compound  space group  system  theory  remark  result
monoclinic Al3B5N8  Cm, monoclinic  +2% strain along the [100] axis, no transverse cell relaxation  GLLB-SC  doubtful  directionally averaged hole effective mass (harmonic mean) 0.744 m_e
monoclinic MgCd2ZnO4  Pm, monoclinic  +3% strain along the [001] axis, no transverse cell relaxation  GGA-PBE  -  directionally averaged hole effective mass (harmonic mean) 0.352 m_e
rhombohedral Cd2SnGeO6  R3, rhombohedral  -  GGA-PBEsol  doubtful  directionally averaged hole effective mass (harmonic mean) 2.410 m_e
SiO2  P6222  +1.5% uniaxial strain along [1-100]  PBE+D3(BJ)  doubtful  directionally averaged hole effective mass (harmonic mean) 2.480 m_e
monoclinic YGaAl2N4  C2/m, monoclinic  -  LAK  doubtful: it relaxed to a cell whose proportions differ from the given one's by over 8%  directionally averaged hole effective mass (harmonic mean) 0.493 m_e
In2Ga2SSe3  -  sheet  GGA-PBE  doubtful  directionally averaged hole effective mass (harmonic mean) 3.084 m_e
cubic KTaO3  Pm-3m, cubic  uniaxially strained by -3% along [111]  GGA-PBE  doubtful  directionally averaged hole effective mass (harmonic mean) 1.545 m_e
monoclinic CdMn2ZnTe4  Cm, monoclinic  -  GGA-PBE  -  directionally averaged hole effective mass (harmonic mean) 0.206 m_e; maximum atom-resolved spin moment 4.799 μB